DFT results

C1 N4 Nb4 W1 (P3m1), phosphorus substituting for carbon, 1-in-4 replacement by DFT-PBEsol -> density of states within about 0.4 eV of the Fermi level 0.209 states/eV per atom